Computed values

According to DFT-r2SCAN, the neutral V_Se defect in Cd2SSe (R-3m, No. 166) (28 atoms per supercell, pure elements as reference) has an E_f of 2.31 eV.

According to DFT-r2SCAN, the neutral Te_i defect in NaAgTe (P4/nmm, No. 129) (24 atoms per supercell, pure elements as reference) (remark: doubtful: it includes the strain energy of another functional's geometry) has an E_f of 1.62 eV.

According to DFT-PBEsol, a neutral Mg-on-Au antisite in B2 AuMg (Pm-3m) (32-atom cell, Au-rich) has an E_f of 2.17 eV.

According to DFT (LDA), the neutral Cu_i defect in HfZrO4 (P-4m2, No. 115) (24 atoms per supercell, pure elements as reference) (remark: doubtful: it includes the strain energy of another functional's geometry) has an E_f of 5.42 eV.

According to PET-MAD-S 1.6 (machine-learned potential), the neutral V_Mo defect in Hf2NbMoN4 (P-6m2, No. 187) (32 atoms per supercell, pure elements as reference) has an E_f of -0.06 eV.

At the DFT-PBE level, the neutral V_Fe defect in MgFeF4 (Cmmm, No. 65) (24 atoms per supercell, pure elements as reference) (remark: doubtful: it includes the strain energy of another functional's geometry) shows an E_f of 0.44 eV.

At the DFT-r2SCAN level, a neutral Nb vacancy in rock-salt NbC (Fm-3m) (54-atom cell, C-rich) (remark: doubtful) shows an E_f of 2.70 eV.

At the DFT-PBEsol level, the neutral V_N defect (next to 5 Nb and 1 Ta) in HfTaNb4N6 (Pm, No. 6) (24 atoms per supercell, pure elements as reference) shows an E_f of 2.88 eV.

According to PBE+D3(BJ), the neutral Se_Te defect (site 1 of 2) in Hf2S2TeSe (P3m1, No. 156) (36 atoms per supercell, pure elements as reference) has an E_f of -0.78 eV.

According to rSCAN, the neutral As_B defect in Al3BAs4 (R3m, No. 160) (32 atoms per supercell, pure elements as reference) (remark: doubtful: it includes the strain energy of another functional's geometry) has an E_f of -0.26 eV.

At the rev-vdW-DF2 level, the neutral V_Se defect in WMoS2Se2 (P-6m2, No. 187) (24 atoms per supercell, pure elements as reference) shows an E_f of 2.72 eV.

At the PET-OMat-S (machine-learned potential) level, the neutral V_Mo defect in a sheet of MoS2 (in-plane biaxial strain ε = +1.2%, 36-atom cell, S-rich limit) shows an E_f of 3.71 eV.

At the MACE-MPA-0 (machine-learned potential) level, the neutral V_Ga defect (site 3 of 3) in InGaP2 (Pm, No. 6) (24 atoms per supercell, pure elements as reference) shows an E_f of 2.89 eV.

According to DFT-PBE, the neutral V_Ga defect (site 2 of 2) in In3Ga2AlAs6 (Cm, No. 8) (36 atoms per supercell, pure elements as reference) has an E_f of 3.15 eV.

According to DFT-r2SCAN, the neutral V_Ru defect (next to 4 Al, 3 Nb and 1 Ti) in TiNbRu4Al2 (R-3m, No. 166) (32 atoms per supercell, pure elements as reference) (remark: doubtful: it includes the strain energy of another functional's geometry) has an E_f of 2.67 eV.

At the DFT-PBE level, a neutral P-on-As antisite in Ga2Al2P3As (Amm2) (32-atom cell, from the pure elements) (remark: doubtful: it includes the strain energy of another functional's geometry) shows an E_f of -0.37 eV.

At the DFT (LDA) level, the neutral V_P defect in Al3PAs2 (P3m1, No. 156) (+1.2% equibiaxial strain in (0001) ∥ cubic {111}, supercell size: 24 atoms, pure elemental reservoirs) (remark: doubtful: it includes the strain energy of another functional's geometry) shows an E_f of 4.03 eV.

According to DFT-PBEsol, the neutral V_C defect (next to 1 Si and 3 W) in WSiC2 (P3m1, No. 156) (36 atoms per supercell, pure elements as reference) has an E_f of 0.22 eV.

At the MACE-MPA-0 (machine-learned potential) level, the neutral V_O defect (site 2 of 4) in GeSi3O8 (Pmmm, No. 47) (36 atoms per supercell, pure elements as reference) shows an E_f of 6.69 eV.

At the PET-OMAD-S (machine-learned potential) level, the neutral Ge_Ta defect in A15 Ta3Ge (in the tantalum-rich limit, using a cell of 32 atoms) shows an E_f of 1.34 eV.

At the SevenNet-0 (machine-learned potential) level, the neutral In_As defect (site 3 of 3) in In5P2As3 (Cm, No. 8) (30 atoms per supercell, pure elements as reference) shows an E_f of 1.34 eV.

At the DFT-r2SCAN level, the neutral Sr_Ta defect in cubic perovskite SrTaO3 (40 atoms per supercell, pure elements as reference) shows an E_f of 1.47 eV.

At the DFT-PBE level, the neutral V_Ge defect (next to 3 Ge and 1 Si) in Ge3Si (P3m1, No. 156) (in the germanium-rich limit, using a cell of 36 atoms) shows an E_f of 2.24 eV.

At the rev-vdW-DF2 level, a neutral Ti-on-Ir antisite in A15 Ti3Ir (Pm-3n) (32-atom cell, Ti-rich) (remark: doubtful: it includes the strain energy of another functional's geometry) shows an E_f of 0.59 eV.

At the PET-OMAD-S (machine-learned potential) level, the neutral W_Mo defect in WMoO6 (P4mm, No. 99) (32 atoms per supercell, pure elements as reference) shows an E_f of -0.90 eV.

According to DFT-r2SCAN, the neutral V_Se defect in HgZnSeTe (P3m1, No. 156) (36 atoms per supercell, pure elements as reference) has an E_f of 2.02 eV.

According to MACE-MPA-0 (machine-learned potential), a neutral O vacancy (next to 1 Ga) in InGaZnO4 (R3m) (under +0.8% of biaxial strain in the (0001) plane (on the ordered crystal's own axes), 28-atom cell, from the pure elements) has an E_f of 4.58 eV.

According to DFT-PBE, the neutral Cd_Zn defect in Cd2ZnS3 (Cmc21, No. 36) (24 atoms per supercell, pure elements as reference) has an E_f of 0.35 eV.

According to PET-OMat-S (machine-learned potential), a neutral Bi vacancy (site 1 of 2) in a sheet of Bi2InSbTe6 (20-atom cell, from the pure elements) has an E_f of 1.79 eV.

At the PET-OMat-S (machine-learned potential) level, the neutral V_N defect (next to 6 Ti) in ZrTi2N3 (P-3m1, No. 164) (24 atoms per supercell, pure elements as reference) shows an E_f of 2.71 eV.

At the DFT-r2SCAN level, a neutral Ti vacancy (site 1 of 2) in NbWTi2O8 (Pm) (24-atom cell, from the pure elements) shows an E_f of 5.22 eV.

According to DFT-PBEsol, the neutral V_Ta defect (site 1 of 3) in Ta3Al5 (P4/mmm, No. 123) (in the tantalum-rich limit, using a cell of 32 atoms) has an E_f of 2.17 eV.